Calculated properties

1. amorphous InGaO_x (In/Ga = 2/1), O atom (bonded to 1 In and 3 Ga at 1.89 to 2.16 Å), defect-free, quenched sample 4: LAK on r2SCAN geometries (remark: such values missed their lab check; a learned potential made the glass) ¹⁷O quadrupolar coupling constant C_Q 2.55 MHz
2. amorphous GaZnO_x (Ga/Zn = 5/1), O atom (bonded to 3 Ga at 1.91 to 2.07 Å), defect-free, quenched sample 6: LAK on r2SCAN geometries (remark: such values missed their lab check; a learned potential made the glass) ¹⁷O quadrupolar coupling constant C_Q 4.44 MHz